The reaction O-H* + SiH3(NiPr2) → O-SiH3* + HNiPr2 (first ligand exchange) on low-quartz SiO2(0001) with 9.7 geminal silanols per nm² (in-plane supercell area 1.44 nm²) was studied in ωB97M-V//r2SCAN+rVV10 with a CCSD(T) cluster correction (remark: r2SCAN+rVV10 missed its lab check on barriers; the saddle covers only part of the step), where its activation barrier (from the adsorbed state) equals 0.23 eV, its transition-state energy (relative to the separated reactants) equals -0.44 eV, its reverse barrier (from the adsorbed products) equals 0.58 eV and its overall barrier (largest rise from any state to a later one, desorption included) equals 0.38 eV.